Simulation summary

crystal; symmetry; system; functional; remark; smallest-magnitude principal value of the ²⁷Al hyperfine tensor [MHz]; intermediate-magnitude principal component of A(²⁷Al) [MHz]; largest-magnitude principal value of the ²⁷Al hyperfine tensor [MHz]
wurtzite AlN; P6₃mc, No. 186; substitutional silver impurity at the aluminum site, charge 0, spin 1, about C1 symmetry, nucleus: Al with 4 N at 1.88 to 1.90 Å, 4.59 Å from the atom with the most spin; HSE06; the isotropic part lacks core polarization; -6.78; -7.60; -8.05